Computed values

At the r2SCAN meta-GGA level, monoclinic AlMoO4 [C2/m] shows a shear modulus G of 147 GPa and a Young's modulus (Y) of 370 GPa. According to r2SCAN meta-GGA, tetragonal Ti2TaMnOs4 [I4/mmm] has a shear modulus G of 149 GPa and a Young's modulus (Y) of 377 GPa. According to r²SCAN+rVV10, triclinic YWO4Br [P-1] has a shear modulus G of 24 GPa and a Young's modulus (Y) of 60 GPa. According to r²SCAN+rVV10, orthorhombic GdNiZnGa3 [Cmcm] has a shear modulus G of 61 GPa and a Young's modulus (Y) of 153 GPa.